Calculated properties

Calculations on PbCu6 [R-3m] with PET-OMAD-S (machine-learned potential) yield a cell volume per atom of 14 A^3/atom.

Calculations on ordered YTe0.5S0.5 [R3m] with DFT-PBEsol yield a cell volume per atom of 24 A^3/atom.

Calculations on Sc2GeO4 [Fd-3m] (external pressure of 8 GPa) with DFT-PBEsol yield a cell volume per atom of 12 A^3/atom.

With DFT-PBEsol, we obtain for Mg2Cu3SbO6 [R-3c] (-1.6% biaxial strain in the (10-10) plane) a cell volume per atom of 12 A^3/atom.